Computed values

When Zn₄CdCa (space group P6̄m2, hexagonal) is calculated with r²SCAN, the formation energy is -0.21 eV atom⁻¹.
We ran r²SCAN on TiK₂H₆ (space group R32, rhombohedral) and found that its formation energy is -0.14 eV atom⁻¹.
When FeOCl-type HfNCl is calculated with HSE06+D3, the formation energy is -2.02 eV atom⁻¹.
When ZnBa₂P₂ (space group Ibam, orthorhombic) is calculated with r2SCAN+rVV10, the formation energy is -1.11 eV atom⁻¹.
When PtBaN (space group Cmcm, orthorhombic) is calculated with r²SCAN, the formation energy is -0.63 eV atom⁻¹.
When MnCaPH (space group P4/nmm, tetragonal) is calculated with r²SCAN, the formation energy is -0.91 eV atom⁻¹.
We ran PBEsol on Ba3SrSn3Si (space group Imm2) and found that its formation energy is -0.66 eV atom⁻¹.
We ran r2SCAN+rVV10 on Lu₂CaPo₄ (space group Imma, orthorhombic) and found that its formation energy is -1.31 eV atom⁻¹.
We ran r2SCAN+rVV10 on LiCu2Al (space group Fm-3m) and found that its formation energy is -0.19 eV atom⁻¹.
We ran r2SCAN+rVV10 on Ta4PTe4 (space group Pmmn) and found that its formation energy is -0.13 eV atom⁻¹.
When HgCuRa₂ (space group R3m, rhombohedral) is calculated with r²SCAN, the formation energy is -0.20 eV atom⁻¹.
When LiAlSiS4 (space group C2) is calculated with r2SCANh, the formation energy is -1.16 eV atom⁻¹.
We ran r²SCAN on Li3HS (space group Pm-3m) and found that its formation energy is -1.04 eV atom⁻¹.
When InLaBa₂N (space group Cmcm, orthorhombic) is calculated with r²SCAN, the formation energy is -0.76 eV atom⁻¹.
When MgHg2ZnS4 (space group P2221) is calculated with r²SCAN, the formation energy is -0.75 eV atom⁻¹.
When Ti₄InN₃ (space group P6̄m2, hexagonal) is calculated with r²SCAN, the formation energy is -1.58 eV atom⁻¹.